Calculated properties

rhombohedral SrCaBiBr (R3m) | r2SCAN | electron effective mass 0.22 m_e
Zn3STeSe (Cc) | r2SCAN+D4 | electron effective mass 0.14 m_e
LiCaCl3 (R3c) | r2SCAN (remark: doubtful) | electron effective mass 1.66 m_e
cubic Bi12SnO20 (I23) | HISS | electron effective mass 0.64 m_e
rhombohedral HgGa2Se2 (R-3m) | r2SCAN | electron effective mass 0.16 m_e
Fr2LiScBr2Cl4 (I4/mmm) | r2SCAN+SOC (remark: doubtful) | electron effective mass 2.94 m_e
monoclinic Sr6Te2S3Se (C2) | r2SCAN+D3(BJ)-ATM (remark: doubtful) | electron effective mass 0.40 m_e
cubic LiYPtSn (F-43m) | PBEsol (remark: doubtful) | electron effective mass 1.16 m_e